First-principles data

According to PBEsol on HSE06 geometries, Te on Si's site next to a vacancy of Si in diamond cubic Si (Fd-3m) (charge -1, spin 1/2, about Cs symmetry, nucleus: Si with 3 Si at 2.36 to 2.40 Å, with the most spin, mean of 2 alike) (remark: the isotropic part lacks core polarization) has a ²⁹Si isotropic hf coupling (Axx + Ayy + Azz)/3 of -264 MHz and a ²⁹Si anisotropic hyperfine parameter b (with A∥ = a + 2b) of -17.0 MHz.
At the r2SCAN on HSE06 geometries level, a missing nitrogen atom (v_N) in beta-Si3N4 (charge +2, spin 1/2, on the N site with 3 Si at a mean 1.73 Å, about Cs symmetry, nucleus: Si with 3 N at 1.68 Å, 3.49 Å from the atom with the most spin) (remark: this charge is never the stable one; the isotropic part lacks core polarization) shows a ²⁹Si isotropic hf coupling (Axx + Ayy + Azz)/3 of -106 MHz and a ²⁹Si anisotropic hyperfine parameter b (with A∥ = a + 2b) of -14.0 MHz.
At the HSE06 hybrid DFT level, an aluminum–germanium defect pair (Al_Si–Ge_Si) in alpha-quartz SiO2 (P3_221, trigonal) (charge 0, spin 1/2, about C1 symmetry, nucleus: Si with 4 O at 1.60 to 1.62 Å, 3.89 Å from the atom with the most spin) (remark: HSE06, which gave the structure, may spread the hole too far; the isotropic part lacks core polarization) shows a ²⁹Si isotropic hf coupling (Axx + Ayy + Azz)/3 of 7.31 MHz and a ²⁹Si anisotropic hyperfine parameter b (with A∥ = a + 2b) of -0.68 MHz.
According to r2SCAN on HSE06 geometries, a vacancy–hydrogen defect pair (v_C–H_i) in 4H-SiC (P6_3mc, hexagonal) (4H polytype, charge 0, spin 1/2, on the quasi-cubic site of C, about Cs symmetry, nucleus: Si with 4 C at 1.88 to 1.91 Å, 6.25 Å from the atom with the most spin) (remark: the isotropic part lacks core polarization) has a ²⁹Si isotropic hf coupling (Axx + Ayy + Azz)/3 of -18.3 MHz and a ²⁹Si anisotropic hyperfine parameter b (with A∥ = a + 2b) of -2.10 MHz.
At the PBEsol on HSE06 geometries level, silicon-site iron (Fe_Si) in sinoite (Si2N2O) (charge +1, spin 3/2, about C1 symmetry, nucleus: Si with 1 O at 1.61 Å and 3 N at 1.71 to 1.76 Å, 3.14 Å from the atom with the most spin) (remark: the ground state is unsure; the isotropic part lacks core polarization) shows a ²⁹Si isotropic hf coupling (Axx + Ayy + Azz)/3 of -6.17 MHz and a ²⁹Si anisotropic hyperfine parameter b (with A∥ = a + 2b) of -0.82 MHz.